When Li₂ThCl₆ [C2/m] is calculated with LDA, the 1/α at 30.4 nm (TDDFT) is 106.7 nm, the 1/α at 58.4 nm (TDDFT) is 10.9 nm, the reflectivity at 30.4 nm (TDDFT) is 0.39 %, the reflectivity at 58.4 nm (TDDFT) is 6.5 % and the attenuation length at λ = 30.4 nm normalized to its value at λ = 58.4 nm is 9.8. We ran LDA on Gd3Rh2B2N3 [I4/mmm] and found that its 1/α at 30.4 nm (TDDFT) is 14.0 nm, its 1/α at 58.4 nm (TDDFT) is 9.3 nm, its reflectivity at 30.4 nm (TDDFT) is 2.23 % and its reflectivity at 58.4 nm (TDDFT) is 6.5 %. When CoRuS₄ [P2₁/c] is calculated with LDA, the 1/α at 30.4 nm (TDDFT) is 43.0 nm, the 1/α at 58.4 nm (TDDFT) is 7.3 nm, the reflectivity at 30.4 nm (TDDFT) is 0.61 %, the reflectivity at 58.4 nm (TDDFT) is 31.5 % and the attenuation length at λ = 30.4 nm normalized to its value at λ = 58.4 nm is 5.9. When Cs₂KAlCl₆ [Fm3̄m] is calculated with LDA, the 1/α at 30.4 nm (TDDFT) is 117.8 nm, the 1/α at 58.4 nm (TDDFT) is 12.2 nm, the reflectivity at 30.4 nm (TDDFT) is 0.45 %, the reflectivity at 58.4 nm (TDDFT) is 8.0 % and the attenuation length at λ = 30.4 nm normalized to its value at λ = 58.4 nm is 9.7. When Ru₃RhB₆ [P3m1] is calculated with LDA, the 1/α at 30.4 nm (TDDFT) is 21.1 nm, the 1/α at 58.4 nm (TDDFT) is 5.1 nm, the reflectivity at 30.4 nm (TDDFT) is 1.43 % and the reflectivity at 58.4 nm (TDDFT) is 35.5 %. We ran LDA on MoRhSi [Pnma] and found that its 1/α at 30.4 nm (TDDFT) is 9.3 nm, its 1/α at 58.4 nm (TDDFT) is 7.2 nm, its reflectivity at 30.4 nm (TDDFT) is 1.88 % and its reflectivity at 58.4 nm (TDDFT) is 27.4 %. We ran LDA on lithium tetrachloroaluminate (LiAlCl₄) [Pmn2₁] and found that its 1/α at 30.4 nm (TDDFT) is 462.2 nm, its 1/α at 58.4 nm (TDDFT) is 13.8 nm, its reflectivity at 30.4 nm (TDDFT) is 0.25 %, its reflectivity at 58.4 nm (TDDFT) is 7.2 % and its attenuation length at λ = 30.4 nm normalized to its value at λ = 58.4 nm is 33.6. When BaCl₃ [P2₁/m] is calculated with LDA, the 1/α at 30.4 nm (TDDFT) is 134.5 nm, the 1/α at 58.4 nm (TDDFT) is 7.7 nm, the reflectivity at 30.4 nm (TDDFT) is 0.41 %, the reflectivity at 58.4 nm (TDDFT) is 15.0 % and the attenuation length at λ = 30.4 nm normalized to its value at λ = 58.4 nm is 17.4. When Li₃S [P6₃/m] is calculated with LDA, the 1/α at 30.4 nm (TDDFT) is 727.1 nm, the 1/α at 58.4 nm (TDDFT) is 44.4 nm, the reflectivity at 30.4 nm (TDDFT) is 0.04 %, the reflectivity at 58.4 nm (TDDFT) is 2.3 % and the attenuation length at λ = 30.4 nm normalized to its value at λ = 58.4 nm is 16.4. We ran LDA on Zr2Zn [I4/mmm] and found that its 1/α at 30.4 nm (TDDFT) is 8.8 nm, its 1/α at 58.4 nm (TDDFT) is 40.3 nm, its reflectivity at 30.4 nm (TDDFT) is 2.89 % and its reflectivity at 58.4 nm (TDDFT) is 1.4 %. When Cr3Si-type Mo₃Pt is calculated with r2SCAN, the 1/α at 30.4 nm (TDDFT) is 5.9 nm, the 1/α at 58.4 nm (TDDFT) is 4.8 nm, the reflectivity at 30.4 nm (TDDFT) is 3.93 % and the reflectivity at 58.4 nm (TDDFT) is 32.4 %. We ran r2SCAN on LiNbO3-type magnesium metasilicate and found that its 1/α at 30.4 nm (TDDFT) is 21.6 nm, its 1/α at 58.4 nm (TDDFT) is 5.1 nm, its reflectivity at 30.4 nm (TDDFT) is 1.3 % and its reflectivity at 58.4 nm (TDDFT) is 25.3 %. When Heusler Li₂CaSn is calculated with r2SCAN, the 1/α at 30.4 nm (TDDFT) is 27.1 nm, the 1/α at 58.4 nm (TDDFT) is 290.5 nm, the reflectivity at 30.4 nm (TDDFT) is 0.39 % and the reflectivity at 58.4 nm (TDDFT) is 0.10 %. We ran LDA on Os₂AlSi [Pmma] and found that its 1/α at 30.4 nm (TDDFT) is 31.7 nm, its 1/α at 58.4 nm (TDDFT) is 6.9 nm, its reflectivity at 30.4 nm (TDDFT) is 0.90 % and its reflectivity at 58.4 nm (TDDFT) is 37.6 %. We ran LDA on B1 zirconium nitride and found that its 1/α at 30.4 nm (TDDFT) is 6.4 nm, its 1/α at 58.4 nm (TDDFT) is 8.8 nm, its reflectivity at 30.4 nm (TDDFT) is 7.09 % and its reflectivity at 58.4 nm (TDDFT) is 19.0 %. When aluminum arsenide (AlAs) is calculated with LDA, the 1/α at 30.4 nm (TDDFT) is 167.5 nm, the 1/α at 58.4 nm (TDDFT) is 68.2 nm, the reflectivity at 30.4 nm (TDDFT) is 0.09 %, the reflectivity at 58.4 nm (TDDFT) is 3.2 % and the attenuation length at λ = 30.4 nm normalized to its value at λ = 58.4 nm is 2.5.